Computed values

1. ThNI (P4/nmm): r²SCAN+D4 calculated minimum vertical gap of the isolated monolayer minus its band gap 0.08 eV, depth of the highest occupied state below the vacuum level in an isolated layer 6.19 eV, vacuum level difference across the freestanding monolayer 0.00 eV, calculated band gap shift of the free-standing single layer relative to the bulk 0.05 eV, net sheet magnetisation of a free-standing layer 0 μB per nm²
2. SnPdF8 (C2/m, No. 12): r²SCAN+rVV10 calculated minimum vertical gap of the isolated monolayer minus its band gap 0.16 eV, depth of the highest occupied state below the vacuum level in an isolated layer 9.62 eV, vacuum level difference across the freestanding monolayer 0.00 eV, calculated band gap shift of the free-standing single layer relative to the bulk -0.03 eV, net sheet magnetisation of a free-standing layer 0 μB per nm²
3. SiBO3Cl (Cc, No. 9), orbitals: B Cl O Si: r²SCAN+rVV10 calculated minimum vertical gap of the isolated monolayer minus its band gap 0.04 eV, depth of the highest occupied state below the vacuum level in an isolated layer 8.47 eV, vacuum level difference across the freestanding monolayer 0.00 eV, calculated band gap shift of the free-standing single layer relative to the bulk 0.34 eV, net sheet magnetisation of a free-standing layer 0 μB per nm²
4. Sn2ThO4 (I4/mmm, No. 139): vdW-DF-cx calculated minimum vertical gap of the isolated monolayer minus its band gap 0.40 eV, depth of the highest occupied state below the vacuum level in an isolated layer 5.42 eV, vacuum level difference across the freestanding monolayer 0.00 eV, calculated band gap shift of the free-standing single layer relative to the bulk 0.81 eV, net sheet magnetisation of a free-standing layer 0 μB per nm²
5. PtSeS (P3m1): r²SCAN+D4 calculated minimum vertical gap of the isolated monolayer minus its band gap 0.12 eV, depth of the highest occupied state below the vacuum level in an isolated layer 6.27 eV, vacuum level difference across the freestanding monolayer 0.74 eV, calculated band gap shift of the free-standing single layer relative to the bulk 1.41 eV, net sheet magnetisation of a free-standing layer 0 μB per nm²